{"compound": "reaction SiH4* → SiH3* + H* on Rh(111) precovered with 1.3 hfac per nm²", "system": "1.57 nm² cell, hfac: hexafluoroacetylacetonate", "method": "r²SCAN+rVV10//rev-vdW-DF2", "remark": "not checked against measurements; an adsorbed state may be short-lived; only a state on top of the layer, and a chemisorbed one may have been missed; it may split as it lands; the slab's lower magnetic state isn't used", "reaction energy at infinite separation of the adsorbed species [eV]": -3.20}
{"compound": "reaction Ir(MeCp)* → Ir* + (MeCp)* on Ir(100)", "method": "r²SCAN+rVV10//rev-vdW-DF2", "remark": "this method puts whole depositions too far uphill", "reaction energy at infinite separation of the adsorbed species [eV]": -0.05}
{"compound": "surface reaction SiI2CH3* → CH3* + SiI2* on tetragonal MoSi2(110) (Mo/Si termination)", "method": "r²SCAN+rVV10//rev-vdW-DF2", "remark": "not checked against measurements", "reaction energy at infinite separation of the adsorbed species [eV]": 0.90}
{"compound": "phosphosilicate glass (PSG) with P:Si = 1:8 (Si32P4O74 model)", "system": "reaction Si-O + CH3OH → Si-OCH3 + H-O of one molecule with one Si-O bond, breaking one 1.63 Å bond picked so that both TS and product lie low in energy, where the target Si has 4 bonds to O and the outgoing O has 2 to Si meeting at 126°", "method": "r²SCAN+rVV10", "remark": "this method missed its lab check on reaction energies; the glass is a bond-switching model", "overall reaction energy from the free gas molecule and guest-free glass to the product (negative if downhill) [eV]": -0.67}
{"compound": "clean bixbyite-type Y2O3(111)", "system": "etch step *OH + *OH → *O + H2O(g) (H2O forming from OH and a neighbouring OH; once the site has reacted with 2 HCl), lateral cell size: 1.94 nm²", "method": "HSE06-D3(BJ)//r²SCAN+rVV10", "remark": "not checked against measurements; the initial surface may have a lower form", "reaction energy to separated products [eV]": 3.43, "energy change to the adsorbed products prior to desorption [eV]": 2.13}
{"compound": "the reaction SiH4* → SiH3* + H* on Co/Si-terminated CoSi(100) precovered with 0.6 iPr-dad per nm²", "system": "1.56 nm² cell, iPr-dad: 1,4-diisopropyl-1,4-diazabutadiene", "method": "rev-vdW-DF2", "remark": "not checked against measurements; an adsorbed state may be short-lived", "reaction energy at infinite separation of the adsorbed species [eV]": -0.55}
{"compound": "reaction W(CH3)* → W* + CH3* on Si-terminated tetragonal WSi2(112) precovered with 14.5 Si per nm²", "system": "periodic surface cell of 1.24 square nanometres", "method": "rev-vdW-DF2", "remark": "this method puts whole depositions too far uphill; the surface itself rearranges; an adsorbed state may be short-lived; the search may have missed a lower arrangement of the layer", "reaction energy at infinite separation of the adsorbed species [eV]": -1.06}
{"compound": "bond-breaking step SiH4* → SiH3* + hydrogen adatom on molybdenum (110) with a preadsorbed N(CH3)2 density of 2.7 nm⁻²", "system": "periodic surface cell of 1.12 square nanometres", "method": "r²SCAN+rVV10//rev-vdW-DF2", "remark": "not checked against measurements; an adsorbed state may be short-lived; it may split as it lands", "reaction energy at infinite separation of the adsorbed species [eV]": -0.47}
{"compound": "Si0.5Ge0.5(100)-(2×1), with one H on each dimer atom", "system": "etch step H(g) → H (on the site's neighbour Ge), with the surface's Ge-Ge parted (the first reaction of H• near the Ge-Ge back bond of (*Ge)(*Si)GeH2; once the site has reacted with 1 H2), near the site: one Ge that starts bonded to Si at 2.39, Ge at 2.43, Ge at 2.44 and Ge at 2.45 Å, 1.22 nm² cell", "method": "rev-vdW-DF2//r²SCAN+rVV10", "remark": "not checked against measurements; one random arrangement of the alloy", "product energy minus the sum of the isolated reactant energies [eV]": -1.02}
{"compound": "GeSe2 in the amorphous state", "system": "reaction Ge-Se + H2O → Ge-OH + H-Se of one molecule with one Ge-Se bond, attack on Ge bonded to 4 Se, cleaving one typical 2.4 Å bond to Se that bridges 2 Ge at 101°", "method": "rev-vdW-DF2 on r²SCAN+rVV10 geometries", "remark": "the same calculation in r2SCAN+rVV10 missed its lab check on reaction energies; a learned potential made the glass", "overall reaction energy from the free gas molecule and guest-free glass to the product (negative if downhill) [eV]": 0.54}
{"compound": "SiHCl3(ads) → SiCl3(ads) + H(ads) on Mo3Si(110) (Si termination, F precoverage 14.8 nm⁻²)", "system": "periodic surface cell of 1.35 square nanometres", "method": "RPBE//rev-vdW-DF2", "remark": "not checked against measurements; the surface itself rearranges; the layer rearranges into a lower form than its reference; the layer rearranges into a higher form than its reference, and a lower one may exist; the layer has a lower arrangement that the search missed; may include a further rebuilding of the surface", "reaction energy at infinite separation of the adsorbed species [eV]": 1.27}
{"compound": "α-cristobalite SiO2(101) slab with 4.9 single Si–OH groups per square nanometer of surface", "system": "reaction O-GaMe2* + MeNH2 → O-GaMe(NHMe)* + CH4 (co-reactant's ligand exchange; following O-H* + GaMe3 → O-GaMe2* + CH4; the grafted Ga is bonded to one O and one OH of the surface), computational cell spanning 1.63 nm^2", "method": "RPBE//r²SCAN+rVV10", "remark": "not checked against measurements", "reaction energy after byproduct desorption, relative to the separated reactants [eV]": -0.41, "ΔE_rxn (separated reactants → separated products, best site found) [eV]": -0.58, "energy of the adsorbed products relative to the separated reactants, prior to desorption [eV]": -0.43, "desorption energy of the gas-phase product [eV]": 0.02}
{"compound": "reaction Hf(N(CH3)2)3(NH)* → Hf(HN(CH3)2)(N(CH3)2)2N* on Hf/N-terminated HfN(100)", "method": "RPBE//rev-vdW-DF2", "remark": "this method puts whole depositions too far uphill", "reaction energy at infinite separation of the adsorbed species [eV]": 0.77}
{"compound": "the reaction SiI2OCH3* → SiIOCH3* + I* on Si-terminated HfSi(210) (axes b < c < a)", "method": "r²SCAN+rVV10//rev-vdW-DF2", "remark": "not checked against measurements", "reaction energy at infinite separation of the adsorbed species [eV]": -0.22}
{"compound": "H-terminated Si(110) (one H per surface Si atom)", "system": "etch step (*Si)(*SiH)2Si• + F2(g) → (*Si)(*SiH)2SiF + F(g) (the dangling bond taking F from F2), lateral cell size: 1.25 nm²", "method": "RPBE//r²SCAN+rVV10", "remark": "not checked against measurements; other bonds change too", "reaction energy ΔEr (free reactants → free products) [eV]": -3.62, "ΔE (separated reactants → adsorbed products) [eV]": -7.06, "desorption energy of the gas-phase product [eV]": 3.44}
{"compound": "hydroxylated α-Al2O3(0001) (15.3 bridging OH nm⁻²)", "system": "reaction O-H* + Ga(NMe2)3 → O-Ga(NMe2)2* + HNMe2 (first ligand exchange), computational cell spanning 1.37 nm^2", "method": "RPBE//r²SCAN+rVV10", "remark": "not checked against measurements; other bonds change too", "reaction energy after byproduct desorption, relative to the separated reactants [eV]": 0.18, "energy of the adsorbed products relative to the separated reactants, prior to desorption [eV]": 0.66, "desorption energy of the gas-phase product [eV]": -0.48}
{"compound": "Ge(100)-(2×1), with one H on each dimer atom", "system": "etch step F2(g) → F (on a further Ge and a further Ge) + F (on the site's neighbour Ge), with the surface's Ge-Ge parted (the first reaction of F2 near the Ge-Ge back bond of (*Ge)2(*GeH)GeF), 1.28 nm² cell", "method": "r²SCAN+rVV10", "remark": "not checked against measurements", "product energy minus the sum of the isolated reactant energies [eV]": -4.72}
{"compound": "amorphous Zn2SiO4", "system": "reaction Zn-O + HCl → Zn-Cl + H-O of one molecule with one Zn-O bond, mean over 3 typical bonds", "method": "PBE0-D3(BJ) on r²SCAN+rVV10 geometries", "remark": "the same calculation in r2SCAN+rVV10 missed its lab check on reaction energies; a learned potential made the glass; the search is unsure in glasses with a metal; many such bonds gave no path; at some sites the attacked bond doesn't fully break; at some sites it includes a lasting rearrangement of the glass", "overall reaction energy from the free gas molecule and guest-free glass to the product (negative if downhill) [eV]": 0.33}
{"compound": "bare cubic zinc-blende ZnS(110)", "system": "etch step *Zn + *SH + HCl(g) → *Zn-Cl + H2S(g) (HCl turning SH into H2S; once the site has reacted with 1 HCl), in-plane supercell area: 1.22 nm2", "method": "RPBE//r²SCAN+rVV10", "remark": "not checked against measurements; other bonds change too", "ΔE_rxn (separated reactants → separated products, most favourable site found) [eV]": -0.13}
{"compound": "surface Al(CH3)3 splitting into Al(CH3)2 and CH3, all adsorbed, on Al/Co-terminated CoAl(110) precovered with 3.3 PF3 per nm²", "system": "periodic surface cell of 0.91 square nanometres", "method": "RPBE//rev-vdW-DF2", "remark": "this method puts whole depositions too far uphill; it may split as it lands; an adsorbed state may be short-lived", "reaction energy at infinite separation of the adsorbed species [eV]": -1.24}
{"compound": "elementary step AlF2I* + * → AlFI* + F* on NiAl(100) with Al termination", "method": "rev-vdW-DF2", "remark": "this method puts whole depositions too far uphill", "reaction energy at infinite separation of the adsorbed species [eV]": 0.16}
{"compound": "Al(C2H5)2(Cp)(ads) → Al(C2H5)(Cp)(ads) + C2H5(ads) on RuAl(110) with Al/Ru termination", "method": "rev-vdW-DF2", "remark": "this method puts whole depositions too far uphill; an adsorbate's ring lies on the surface, and has nearly left its metal", "reaction energy at infinite separation of the adsorbed species [eV]": -0.27}
{"compound": "reaction SiC(CH3)(NCH3)2* → Me-amd* + Si* on Ni/Si-terminated NiSi(010) (axes b < a < c)", "system": "Me-amd: N,N'-dimethylacetamidinate", "method": "RPBE//rev-vdW-DF2", "remark": "not checked against measurements; the surface itself rearranges; a pose that displaces a surface atom is lower", "reaction energy at infinite separation of the adsorbed species [eV]": -1.25}
{"compound": "BH3* → BH2* + H* on Ru(0001) precovered with 6.9 Cl/nm²", "system": "periodic surface cell of 1.02 square nanometres", "method": "optB88-vdW//rev-vdW-DF2", "remark": "not checked against measurements", "reaction energy at infinite separation of the adsorbed species [eV]": -0.26}